First-principles data

hexagonal cobalt (Co) (P63/mmc), under a constant hydrostatic tension of 2 GPa, in tension along [0001], other stresses relaxed, stress and strain counted from the hydrostatic state | PBEsol (remark: past the first instability in PBEsol) | strain enthalpy at 12.5% tensile strain 150.2 meV atom⁻¹ | strain enthalpy at 15% tensile strain 203.4 meV atom⁻¹ | strain enthalpy at 17.5% tensile strain 260.0 meV atom⁻¹ | strain enthalpy at 20% tensile strain 318.9 meV atom⁻¹ | strain enthalpy at 22.5% tensile strain 378.8 meV atom⁻¹ | strain enthalpy at 25% tensile strain 438.8 meV atom⁻¹
cubic boron arsenide (BAs) (F-43m), under a constant hydrostatic pressure of 4 GPa, in tension along [111], other stresses relaxed, stress and strain counted from the hydrostatic state | r2SCAN | strain enthalpy at 15% tensile strain 252.9 meV atom⁻¹ | strain enthalpy at 17.5% tensile strain 319.5 meV atom⁻¹ | strain enthalpy at 20% tensile strain 381.2 meV atom⁻¹